| formula | case | functional | shortest Bi–F bond length, q = -3 [Å] | off-center displacement of Bi (charge state -3) [Å] |
|---|---|---|---|---|
| fluorite CaF2 | substitutional Bi impurity at the Ca site | r2SCAN meta-GGA | 2.40 | 0.90 |